crystal	symmetry	case	method	result
NbPt5Zn2	I4/mmm	-	DFT-PBEsol	cell volume per atom 14.7 Å3/atom
TaRh	P21/m	-	r2SCAN+rVV10	E_f -0.50 eV atom⁻¹
CaTlSbBr₆	P312	-	vdW-DF3-opt2	orientationally averaged effective hole mass (harmonic average) 1.398 m_0
NiAs-type ScTe	-	-	DFT-r2SCAN	R at 589 nm 21.16 %; refractive index at 589 nm 1.828; absorption index k at 589 nm 1.130; refractive index at 193 nm 1.942; absorption index k at 193 nm 2.270
CdSrBa₂Te₄	Imma	Imma order with 46% unlike pairs	PET-OMat-S (machine-learned potential)	total energy with respect to the P2/m-ordered phase 0.095 meV atom⁻¹
TiCu₂N₂	P-3m1	-	DFT-r2SCAN	a-axis lattice constant 3.014 Å; lattice parameter c 6.427 Å; density 6.666 g/cc; mean nearest-neighbor separation 2.077 Å
PtSe	R-3m	-	rVV10	cell volume per atom 20.8 Å3/atom
GaAl₅P₅As	Pmm2	-	SCAN+rVV10	orientationally averaged effective hole mass (harmonic average) 0.356 m_0